Formula & System & Functional & Remark & Isotropic 29Si hyperfine parameter at the most spin-polarized atom in charge state +1 [MHz] \\
\hline
an O vacancy near the interface of SiO2 on GaN(1-100) & 3.9 Å into the amorphous SiO2 from interface 1, at a site bonded to 2 Si & HSE06 & one site in one model; this method missed its lab check & -243.1 \\
Si on N's site with added H near the interface of Si3N4 on the polar faces of GaN & in the GaN, 3.9 Å away from interface 1 with Si3N4, gallium face (0001) & HSE06 & one site in one model; its depth differs with its charge; this method missed its lab check & -377.4 \\